Computed values

With GGA-PBE, we obtain for a freestanding sheet of ordered Mg₀.₇₅Cd₀.₂₅I₂ an electron affinity of 3.99 eV.
Calculations on a freestanding sheet of α-mercuric iodide in P4₂/nmc, #137 (N = 2 layers) with PBE+D3(BJ) yield an electron affinity of 4.50 eV.
In the lab, PbSe (Fm-3m) shows an electron affinity of 4.2 eV. Calculations on a freestanding sheet of orthorhombic lead selenide (PbSe) in Cmcm, #63 (1-layer-thick film) with rev-vdW-DF2 yield an electron affinity of 3.37 eV.
Calculations on tetragonal In1 N2 Y1(001) in I4₁/amd, #141 (4.6-Å-thick slab) with LAK yield an electron affinity of 3.69 eV.